{"compound": "AuAlTeSe", "space_group": "P4mm", "system": "at 4 GPa", "method": "MACE-MPA-0 (machine-learned potential)", "average volume per atom [Å³ per atom]": 21.9}
{"compound": "RbMg4Sb3", "space_group": "P4/mmm, tetragonal", "system": "+0.5% uniaxial strain along [001]", "method": "r2SCAN", "me* [mₑ]": 0.38}
{"compound": "Ag2CuSbS4", "space_group": "I-42m, tetragonal", "method": "PBEsol", "formation energy [eV/atom]": -0.14}
{"compound": "Ge2H2Cl4", "space_group": "P2_1/c, monoclinic", "method": "HISS+SOC", "calculated min. direct gap [eV]": 6.042}
{"compound": "Ni5Co2Sn", "space_group": "I4/mmm", "system": "at 10 GPa", "method": "PBEsol", "density of states within about 0.2 eV of the Fermi energy [states/eV per atom]": 0.978, "spin polarisation in the vicinity of the Fermi level [%]": -49.59, "max. atomic spin moment ms [μ_B]": 1.641}
{"compound": "SrPd2GaP", "space_group": "I4mm, tetragonal", "method": "SevenNet-l3i5 (machine-learned potential)", "formation energy [eV/atom]": -0.80}
{"compound": "AgAuCdSiSe4", "space_group": "I-4, tetragonal", "method": "PBEsol", "formation energy [eV/atom]": -0.25}
{"compound": "Au2HgSiS3Se", "space_group": "Cm, monoclinic", "method": "r2SCAN", "me* [mₑ]": 0.40}
{"compound": "InGa4P3Sb2", "space_group": "Imm2, orthorhombic", "method": "PBEsol", "formation energy [eV/atom]": -0.19}
{"compound": "IrCoNi2Si8", "space_group": "R-3m, rhombohedral", "system": "at 6 GPa", "method": "SevenNet-l3i5 (machine-learned potential)", "average volume per atom [Å³ per atom]": 13.2}
{"compound": "ZnTe", "space_group": "P6_3/mmc, hexagonal", "system": "at 6 GPa", "method": "TM", "calculated band gap [eV]": 0.00, "lab value": "ZnTe (zincblende, F-43m) at ambient pressure: band gap = 2.3 eV"}
{"compound": "As4SeO7", "space_group": "P-1, triclinic", "method": "r2SCAN+D3(BJ)", "a [Å]": 6.814, "lattice constant b [Å]": 7.322, "c-axis lattice parameter [Å]": 8.559, "crystallographic density Dx [g/cm3]": 4.027, "mean nearest-neighbour distance [Å]": 1.768}